Compound  Symmetry  Theory  Bulk modulus [GPa]
La2ZnNiO6  R-3  DFT (r2SCAN)  175
triclinic Rb-feldspar (RbAlSi3O8)  -  DFT (r2SCAN)  65
Ag3Te2  P-421m  DFT (r2SCAN)  47
Ca3Mg2Fe(CO3)6  P-1  r2SCAN+U  99
Ir6Al2B  Fm-3m  DFT (r2SCAN)  292
bismuth nickel oxide (BiNiO3)  P21/c  r2SCAN+rVV10  173
YOsB2  Pnma  DFT (r2SCAN)  215
Mn3Fe2  R-3m  DFT (r2SCAN)  100
γ-Na2BeF4  Pnma  r2SCAN+rVV10  45
Cu7Ag  Fm-3m  DFT (r2SCAN)  152
SnV4O12  C2/c  r2SCAN+rVV10  78
BaSrDy4O8  Pmc21  DFT (r2SCAN)  126
La3Sn  Pm-3m  r2SCAN+rVV10  45
Zr4Zn2O  C2/m  DFT (PBEsol)  133
YMoN3  Pna21  r2SCAN+rVV10  177
CdInAsS  P3m1  r2SCAN+rVV10  61
Zr3AlN  Pm-3m  DFT (r2SCAN)  151
Tb5Ni2Sb  I4/mcm  r2SCAN+rVV10  70
L12 Fe3Ga  -  DFT (r2SCAN)  173
Sc4Pt2In5  P2/m  DFT (r2SCAN)  81
Pb3CdSe4  Pm-3m  r2SCAN+rVV10  57
La2Co2Cl  P-6m2  DFT (r2SCAN)  53
SnIrSe  P21/c  DFT (r2SCAN)  131
TaVC2  R-3m  DFT (r2SCAN)  291